Computed values

r2SCAN+rVV10 gives Pd₃P₄S₂ in P2₁/c, No. 14 a K_0 of 82 GPa.
r2SCAN with independent particles and HSE06's gap, at 589 nm gives francium hydride in Fm3̄m, No. 225 a birefringence Δn at 589 nm for a photon energy below the direct gap of 0.000 and an index of refraction at λ = 589 nm (if hν is below the direct bandgap) of 1.86.
r2SCAN+rVV10 predicts that Ti₂SeS₃(001) in C2/m, No. 12 has an E_vac − E_F of 5.8 eV.
vdW-DF3-opt2 gives Na₄Bi₃ in I4/mmm, No. 139 a density ρ of 5.82 g/cc, an energy relative to the most stable decomposition products of 68 meV per atom and a N(E_F) of 0.36 per eV per atom.